Computed values

TaTeO5 (P1, triclinic) was studied in r2SCAN, where its position of the strongest Raman peak equals 799 cm⁻¹, its area fraction of the most intense Raman line in per cent equals 16, its Raman efficiency of the strongest peak equals 450 ×10⁻⁹ per cm per sr, its total Raman scattering efficiency equals 2900 ×10⁻⁹ per cm per sr and its mean optical dielectric constant equals 5.14. orthorhombic perovskite LaGaO3 was studied in r2SCAN, where its position of the strongest Raman peak equals 105 cm⁻¹, its area fraction of the most intense Raman line in per cent equals 28, its Raman efficiency of the strongest peak equals 110 ×10⁻⁹ per cm per sr, its total Raman scattering efficiency equals 380 ×10⁻⁹ per cm per sr and its mean optical dielectric constant equals 4.63.